Within r2SCAN, LaCa₃H₉ in No. 8 is found to have a net magnetization of 0.0 μ_B/atom.
Within r2SCAN, Pd6Zn2B in I4/m is found to have a net magnetization of 0.0 μ_B/atom.
Within r2SCAN, Nb₈Ba₅K₂O₂₆ in No. 8 is found to have a net magnetization of 0.0 μ_B/atom.
WRb₂S₄ in No. 12 was studied in r2SCAN+rVV10, where its net magnetization equals 0.0 μ_B/atom.
Within r2SCAN, Cd₂GeAs₄ in No. 62 is found to have a net magnetization of 0.0 μ_B/atom.
Within r2SCAN+rVV10, Zn₂NbTiZr₈Sb₄ in No. 5 (remark: the magnetic order is undecided) is found to have a net magnetization of 0.0 μ_B/atom.
Sn₄CoNi₈Te₈ in No. 194 was studied in r2SCAN (remark: the magnetic order is undecided), where its net magnetization equals 0.1 μ_B/atom.
CsTi₂P₃O₁₂ in No. 167 was studied in HSE06, where its net magnetization equals 0.0 μ_B/atom.
ZnPt₂Ni in No. 123 was studied in r2SCAN, where its net magnetization equals 0.3 μ_B/atom.
Within r2SCAN, Mo2O3 in Pbcn is found to have a net magnetization of 0.0 μ_B/atom.
Within r2SCAN, Sr3Bi2O6 in R-3 is found to have a net magnetization of 0.0 μ_B/atom.
SrLaN3 in C2/m was studied in r2SCAN, where its net magnetization equals 0.1 μ_B/atom.